First-principles data

Crystal & Case & Theory & Remark & Solute segregation energy from its most stable site in bulk Cu to the most favourable segregation site (negative for exothermic segregation) [eV] \\
\hline
S at the Σ9 (114)[1-10] symmetric tilt grain boundary in fcc Cu & 0.92 solute atoms per nm² & DFT (PBEsol) & the same calculation in r2SCAN missed its lab check; a lower structure may exist & -0.49 \\